Computed values

At the r2SCAN+rVV10 level, a tetragonal P4mm BaTiO3(001) ferroelectric capacitor with Pt(001) electrodes under short-circuit boundary conditions (17 cation planes thick, ending in TiO2, fcc Pt strained to fit the film, abrupt single-domain model, with Hf in place of all the outermost cations at its top interface, polarized toward the top interface, reached by spontaneous reversal from the opposite polarity) (remark: not checked against measurements; carriers spilled into the film in r2SCAN+rVV10, so barriers and fields reflect a pinned band edge, not the interface in the reference capacitor) shows a shift of the top interface's electron barrier from the stoichiometric interface's (with the stoichiometric capacitor polarized the opposite way) of 0.28 eV.